beta-gallium sesquioxide, Zr_Ga-O_i complex, net charge +1, Ga and O sites with Ga–O bond lengths of 1.94–2.07 Å (×6) and 1.84–1.94 Å (×3) respectively by r2SCAN -> Bader charge of O (one atom 1.1 Å from the defect's centre) -0.66 e, Bader charge of O (one atom 1.5 Å from the defect's centre) -0.79 e, Bader charge of O (mean over 2 atoms 2.2 Å from the defect's centre) -1.31 e, Bader charge of O (one atom 2.6 Å from the defect's centre) -1.33 e, Bader charge of Ga (one atom 2.6 Å from the defect's centre) 1.96 e, Bader charge of O (one atom 2.7 Å from the defect's centre) -1.31 e
hydroxylated (111) surface of bixbyite-type Y2O3 with a bridging OH coverage of 3.1 nm⁻², O atom (in CHO2; bonded to C, and to 2 Y of the surface) of reacted HCOOH (split into CHO2 (on Y) and H (on O)), adsorbate coverage of 0.52 per nm² by r2SCAN on r2SCAN+rVV10 geometries (remark: other products may be lower) -> Bader charge of O (ground state) -1.32 e, Bader charge of O (with the core hole, counting its charge) -0.75 e, adsorbate's gain of Bader electrons with the core hole (which overstates the charge transfer) 0.15